| Formula | Case | Theory | Remark | Core-level Rh 3d5/2 binding energy (from the Fermi level, calibrated to one measured line) [eV] | Core-level Rh 3d5/2 binding-energy shift (relative to the substrate's own line) [eV] | Initial-state part of the Rh 3d5/2 shift (relative to the substrate's own line) [eV] | Final-state (screening) part of the Rh 3d5/2 shift (relative to the substrate's own line) [eV] |
|---|---|---|---|---|---|---|---|
| bare Rh(111) slab | surface Rh atom (bonded to 9 Rh, and to Cl and Al of the adsorbate; 0.1 Å above the adsorbate-free surface's top heavy atom) beside intact adsorbed AlMeCl2, areal coverage of 1.01 per square nanometer | r²SCAN ΔSCF on r²SCAN+rVV10 geometries | its lab check passed, but had no case like this | 306.99 | -0.23 | -0.32 | 0.09 |